First-principles data

Formula	Functional	Remark	Result
Pnma GeS(100) on P63/mmc BN(0001)	r²SCAN+rVV10 with HSE06 band edges	-	valence band offset of GeS with respect to BN 1.71 eV; conduction band offset of GeS with respect to BN -2.12 eV
I-42m Cu2CdSnTe4 (001) on top of F-43m SiC (100)	r²SCAN+rVV10 with HSE06 band edges	-	valence band offset of Cu2CdSnTe4 with respect to SiC 2.07 eV; conduction band offset of Cu2CdSnTe4 with respect to SiC 0.36 eV
R-3m GeSb2Te4 (0001) on top of Cmcm NaAlF4 (010)	r²SCAN+rVV10 with HSE06 band edges	-	valence band offset of GeSb2Te4 with respect to NaAlF4 5.44 eV
P-4m2 CdZnTe2 (112) [zincblende (110)] on top of P-3m1 MgI2 (0001)	r²SCAN+rVV10 with HSE06 band edges	-	valence band offset of CdZnTe2 with respect to MgI2 1.44 eV; conduction band offset of CdZnTe2 with respect to MgI2 -1.17 eV
P42/mnm SnO2(101) on Pnma Mg2SiO4(100)	r²SCAN+rVV10 with HSE06 band edges	-	valence band offset of SnO2 with respect to Mg2SiO4 0.11 eV; conduction band offset of SnO2 with respect to Mg2SiO4 -3.81 eV
P63mc BeO (11-20) on top of I-43d Bi4Si3O12 (100)	r²SCAN+rVV10 with HSE06 band edges	-	valence band offset of BeO with respect to Bi4Si3O12 -0.71 eV
Fm-3m PbS (100) on top of I4/mmm Ca4As2O (001)	r²SCAN+rVV10 with HSE06 band edges	-	valence band offset of PbS with respect to Ca4As2O 0.37 eV
F-43m CdS (110) on top of P-4m2 AlGaAs2 (112) [zincblende (110)], lattice match 2	r²SCAN+rVV10 with HSE06 band edges	not checked against measurements	valence band offset of CdS with respect to AlGaAs2 -1.24 eV; conduction band offset of CdS with respect to AlGaAs2 -0.88 eV
Amm2 BaTiO3 (010) on top of P42/mnm RuIn3 (101)	r²SCAN+rVV10 with HSE06 band edges	-	valence band offset of BaTiO3 with respect to RuIn3 -3.30 eV; conduction band offset of BaTiO3 with respect to RuIn3 -0.34 eV
Fm-3m LiBr (110) on top of Pbcm PbO (100)	r²SCAN+rVV10 with HSE06 band edges	-	valence band offset of LiBr with respect to PbO -1.83 eV; conduction band offset of LiBr with respect to PbO 1.40 eV
P-4m2 InGaAs2 (001) [zincblende (100)] on top of I-42d CdSnP2 (100), lattice match 3	HSE06	not checked against measurements	valence band offset of InGaAs2 with respect to CdSnP2 0.38 eV; conduction band offset of InGaAs2 with respect to CdSnP2 -0.24 eV
Pm-3m K3OI (100) on top of I-4 ZnGa2S4 (100)	r²SCAN+rVV10 with HSE06 band edges	-	valence band offset of K3OI with respect to ZnGa2S4 1.83 eV; conduction band offset of K3OI with respect to ZnGa2S4 0.61 eV